First-principles data

Calculations on orthorhombic ordered W₀.₅Mo₀.₅O₃ [Cmm2] with DFT (r2SCAN) yield a volume of 14 Å3/atom. With DFT (PBE), we obtain for rhombohedral Co₃PtGeSi₃ [R3] (+1.5% biaxial strain parallel to (112̄0)) a volume of 12 Å3/atom. With vdW-DF-cx, we obtain for LaI2 [I4/mmm] an electronic DOS in a window of about ±0.2 eV centered on the Fermi energy of 0.392 states/eV per atom, an average vF of 4.460 10⁵ m/s, a direction-averaged Drude plasma frequency of 2.513 eV, a bare in-plane plasma frequency ωp,ab of 3.009 eV, an intraband plasma energy for polarisation parallel to the c axis of 0.909 eV and a product of resistivity and electron mean free path, averaged over directions of 37.08 10⁻¹⁶ Ω m². When SnO2 (tetragonal, P42/mnm) is measured, the formation enthalpy is -577.6 kJ/mol, or -1.995 eV/atom (298.15 K). With DFT (r2SCAN), we obtain for trigonal SnO₂ [P3₂21] (remark: doubtful: it includes the strain energy of another functional's geometry) a formation energy from the elements of -1.5 eV per atom. With DFT (PBEsol), we obtain for ScGaGeSiO7 [P1] (-3% biaxial strain in the (001) plane, other dimensions held) (remark: without LO-TO splitting) a highest Γ-point phonon frequency of 1073 cm-1. When Ag2O (Pn-3m) is measured, the density is 7.1 g/cm³ (293 to 298 K) and a = 4.73 Å (cuprite type). Calculations on cubic Ag₂O with DFT (PBE) yield a ρ_calc of 6.870 g cm⁻³, a mean nearest-neighbour distance of 2.087 angstrom, an a of 4.821 angstrom and an average nearest-neighbor distance at the 2-coordinate Ag site of 2.087 angstrom. Calculations on Cd2SeTe [P-4m2] with PBE0 yield a calculated direct gap Eg,dir of 1.829 eV. With GFN1-xTB (tight binding), we obtain for hexagonal ordered W₀.₅Mo₀.₅Se₂ [P6̄m2] (+2.4% biaxial strain parallel to (0001)) an E_strain of 11.82 meV atom⁻¹ and an average in-plane stress (tensile positive) of 3.925 GPa. With PET-OMAD-S (machine-learned potential), we obtain for tetragonal MoZrCN [P4/mmm] an isotropic shear modulus μ (Hill approximation) of 137.6 GPa, a Hill-averaged Young's modulus of 349.6 GPa, a C11 of 504.6 GPa, a C12 of 234.4 GPa, a C13 of 95.55 GPa and a C33 of 454.3 GPa. Calculations on tetragonal LaScAl₂O₆ [I4̄2m] with SevenNet-l3i5 (machine-learned potential) yield a minimum optical phonon frequency ω_min at the Γ point (imaginary modes negative) of -196.3 cm-1. In the lab, AlSb (zincblende, F-43m) shows a band gap of 1.6 eV (0 K). With DFT (LDA), we obtain for AlSb [Cm] (started as Cm) a calculated Eg of 0.0 eV. Calculations on trigonal Hf₂Zr₂S₃Se₅ [P3m1] (+3% biaxial strain parallel to (0001)) with PW91 yield a hole effective mass mh* harmonically averaged over directions of 0.530 m_e.